compound; space group; system; method; HSE06+MBD-FI chain binding energy [meV/Å]
technetium(III) iodide; #59; scheme: MBD-FI, parts: chains; HSE06+MBD-FI (on r2SCAN+rVV10's structures); 139